Task: estimate the r²SCAN result for wurtzite-derived BeCN$_{2}$.
Answer: volume 6.1 Å³ per atom